Calculated properties

| compound | space group | functional | rigidity modulus [GPa] | Young's modulus E [GPa] |
|---|---|---|---|---|
| Sr8Bi5I | #82 | r2SCAN+rVV10 | 19 | 48 |
| ordered CdTe0.25Se0.75 | #25 | r2SCAN+rVV10 | 14 | 39 |
| Zr2Ge | #189 | r2SCAN | 73 | 183 |
| BiRhTe | P213 | r2SCAN | 60 | 150 |
| B11 TiAu | - | PBEsol | 70 | 185 |
| Ti5Sn3O | #193 | r2SCAN | 69 | 177 |
| Ho2Mn2O7 | #227 | r2SCAN+U | 124 | 312 |
| Fe4Al3 | I4/mmm | r2SCAN | 74 | 190 |
| Sc2GeTe | R-3m | r2SCAN+rVV10 | 47 | 115 |
| SrNd2O4 | Fd-3m | r2SCAN | 37 | 100 |
| Ti3SiN | #63 | r2SCAN | 119 | 295 |
| NaCdSbS3 | #15 | r2SCAN+rVV10 | 17 | 43 |
| Ti8C5 | #166 | r2SCAN | 122 | 298 |
| melilite-type Na2LiBe2F7 | - | r2SCAN | 17 | 44 |
| BaMg5O6 | C2/m | r2SCAN | 54 | 142 |
| GdAgTe2 | #113 | r2SCAN+rVV10 | 22 | 57 |
| NiHfCl6 | P-31c | r2SCAN+rVV10 | 12 | 29 |
| NbW2C2 | #166 | r2SCAN | 156 | 404 |
| NaAcS2 | R-3m | r2SCAN | 22 | 55 |
| HfCo2Si2 | #139 | r2SCAN | 123 | 309 |
| Cu6ZnGe | P-6m2 | r2SCAN | 48 | 129 |
| CuTi2O2(PO4)2 | #14 | r2SCAN+U | 59 | 147 |
| spinel CdCr2S4 | - | r2SCAN | 34 | 92 |
| Au4Cd | #87 | r2SCAN | 21 | 61 |